| compound | symmetry | system | method | result |
|---|---|---|---|---|
| CuBS2 | R3m | - | GGA-PBE | volume 14.9 Å³ per atom |
| AlInHgTe4 | I-4 | - | PBEsol+D3(BJ) | calculated direct band gap 0.972 eV |
| Sn2Si4C3Ge3 | Cm | +2.4% isotropic strain within the (010) plane | GGA-PBEsol | volume 17.2 Å³ per atom |
| Zr3TiN4 | Cmmm | - | GGA-PBE | density of electronic states g(E) within roughly 0.2 eV on either side of the Fermi level 0.406 states/eV per atom |